At the HSE06 on r²SCAN+rVV10 geometries level, Mn substituting for Zn at the 180° domain wall on (213̄0) in wurtzite ZnO (kinked IDB*, kink spacing 2½ cells, migrating by kink motion, charge state 0, one defect per 89 Å² of wall) (remark: not checked against measurements) shows a barrier for the wall to step through the defect (easier direction) of 0.466 eV, a barrier for the wall to step through the defect (harder direction) of 0.466 eV, a highest overall climb for the wall to pass the defect (easier direction) of 0.513 eV, a highest overall climb for the wall to pass the defect (harder direction) of 0.519 eV and a barrier for the same area of wall without the defect of 0.486 eV.
According to HSE06 on r²SCAN+rVV10 geometries, W in place of Hf at the 180° domain wall on (100) in polar orthorhombic (Pca21) HfO2 (with the tetragonal pattern kept and the polar layers in register, charge +2, defect at (0, 0, 0) of the non-polar parent's cell, one defect per 51 Å² of wall, wall moving with oxygen staying in its cation tetrahedron) (remark: not checked against measurements; the fixed cell favours places midway through a step; depends on the cell's width; uncorrected for its images' field, which can attract the wall) has a barrier for the wall to step through the defect (easier direction) of 0.521 eV, a barrier for the wall to step through the defect (harder direction) of 0.528 eV, a highest overall climb for the wall to pass the defect (easier direction) of 0.521 eV and a highest overall climb for the wall to pass the defect (harder direction) of 0.528 eV.
At the r²SCAN+rVV10 level, F substituting for O at the 180° domain wall on (213̄0) in wurtzite ZnO (kinked IDB*, kink spacing 2½ cells, migrating by kink motion, charge state +1, one defect per 89 Å² of wall) (remark: not checked against measurements; uncorrected for its images' field, which can attract the wall) shows a barrier for the wall to step through the defect (easier direction) of 0.310 eV, a barrier for the wall to step through the defect (harder direction) of 0.311 eV, a highest overall climb for the wall to pass the defect (easier direction) of 0.648 eV and a highest overall climb for the wall to pass the defect (harder direction) of 0.694 eV.
At the PBEsol on r²SCAN+rVV10 geometries level, silicon substituted on the hafnium site at the 180° domain wall on (010) in ferroelectric Pca2_1 Hf₀.₅Zr₀.₅O₂ (with the tetragonal pattern reversed and the polar layers in register, which is locally Pbca, cations ordered in planes that alternate along c, at +1% biaxial strain across the polar axis, charge 0, defect at (0, 0, 0) of the non-polar parent's cell, one defect per 53 Å² of wall, wall moving with oxygen crossing the cation plane) (remark: not checked against measurements; a lower path may be missing) shows a barrier for the wall to step through the defect (easier direction) of 0.684 eV, a barrier for the wall to step through the defect (harder direction) of 1.083 eV, a highest overall climb for the wall to pass the defect (easier direction) of 1.254 eV and a highest overall climb for the wall to pass the defect (harder direction) of 1.254 eV.
At the r²SCAN on r²SCAN+rVV10 geometries level, Fe in place of Ti paired with a vacancy of O at the 180° domain wall on (100) in tetragonal BaTiO3 (with a and b clamped to SrTiO3, charge +1, defect at (0.5, 0.5, 0.5) and (0, 0.5, 0.5) of the non-polar parent's cell, one defect per 65 Å² of wall, wall moving held flat) (remark: not checked against measurements; uncorrected for its images' field, which can attract the wall) shows a barrier for the wall to step through the defect (easier direction) of 0.191 eV, a barrier for the wall to step through the defect (harder direction) of 0.221 eV, a highest overall climb for the wall to pass the defect (easier direction) of 0.377 eV and a highest overall climb for the wall to pass the defect (harder direction) of 0.387 eV.